IrNiSi2 (No. 31), -1.5% biaxial strain parallel to (001) | PBE | unit cell dimension a: 3.424 Å | b: 5.187 Å | length of lattice vector c: 6.010 Å | mass density: 9.554 g/cm³ | average distance from each atom to its closest neighbor: 2.360 Å | minimum first-shell distance around Si: 2.352 Å
ordered GeS0.125Se0.875 (No. 8), +0.8% biaxial strain parallel to (001) | rev-vdW-DF2 | unit cell dimension a: 8.858 Å | b: 7.779 Å | length of lattice vector c: 10.88 Å | mass density: 5.165 g/cm³ | average distance from each atom to its closest neighbor: 2.555 Å | minimum first-shell distance around S: 2.448 Å